Simulation summary

Formula	Space group	Case	Functional	Remark	Optical absorption edge taken at α = 1 μm⁻¹ [eV]
wolframite-type scandium orthotantalate	-	gap: HSE06, wavelength: 265, thickness: 500	r2SCAN with independent particles and HSE06's gap, where absorption reaches 1 per μm	-	5.90
CaAl2Se2S2	Cccm	gap: HSE06, wavelength: 589, thickness: 500	r2SCAN with independent particles and HSE06's gap, where absorption reaches 1 per μm	by direct transitions alone, 0.38 eV above the indirect gap	4.69
Ba2HBr2F	P4/nmm	gap: HSE06, wavelength: 589, thickness: 500	r2SCAN with independent particles and HSE06's gap, where absorption reaches 1 per μm	by direct transitions alone, 0.59 eV above the indirect gap	5.21
MgZn2Te3	Cc	gap: HSE06, wavelength: 365, thickness: 500	r2SCAN with independent particles and HSE06's gap, where absorption reaches 1 per μm	-	2.52
CdZn2O3	Imm2	gap: own, wavelength: 1390, thickness: 500	r2SCAN+rVV10 with independent particles and r2SCAN+rVV10's gap, where absorption reaches 1 per μm	-	0.55